Calculated properties

## C6H5F (space group P43212)
r2SCAN+rVV10 shifted to the HSE06 gap results
static refractive index n(0): 1.73
ε_∞: 2.99
real part of the complex refractive index at 589 nm: 1.77
optical birefringence (λ → ∞): 0.125
birefringence value (Δn) at λ = 589 nm: 0.137
reciprocal dispersive power: 26

## Y2GaAl2 (space group C2/m)
r²SCAN results
electric field gradient V_zz at Ga: 3.12 ×10²¹ V/m²
Ga-site field-gradient asymmetry parameter: 0.18
Ga NQCC (absolute value): 12.9 MHz
frequency of the uppermost Ga NQR line: 6.48 MHz

## Sr6RhRu2O12 (space group C2/m), 99Ru Mössbauer spectrum
r²SCAN results
isomeric shift of ruthenium referred to Ru metal: -0.16 mm/s
Ru quadrupole interaction eQV_zz: 0.63 mm/s
electric field gradient V_zz at Ru: 8.16 ×10²¹ V/m²
Ru-site field-gradient asymmetry parameter: 0.34

## Ti5Nb2Rh (space group Fmm2)
r²SCAN results
ρ × λ (worst axis): 9.76 ×10⁻¹⁶ Ω m²

## DyNiAl4 (space group Cmcm)
r²SCAN results
electric field gradient V_zz at Ni: -1.91 ×10²¹ V/m²
Ni-site field-gradient asymmetry parameter: 0.95
Ni NQCC (absolute value): 7.47 MHz
frequency of the uppermost Ni NQR line: 4.26 MHz

## KTi(SO4)2·H2O (space group P21/m)
r2SCAN+U results
formation energy relative to the convex hull: 4 meV/atom
mass per unit volume: 2.74 g/cc

## GdY2Mg3ZnGa2 (space group Amm2)
r²SCAN results
shortest Mg–Zn bond length: 2.81 Å
shortest Mg–Ga bond length: 2.82 Å
shortest Y–Zn bond length: 3.08 Å
shortest Gd–Zn bond length: 3.10 Å

## LiPdF5 (space group C2/c)
HSE results
calculated band gap: 2.42 eV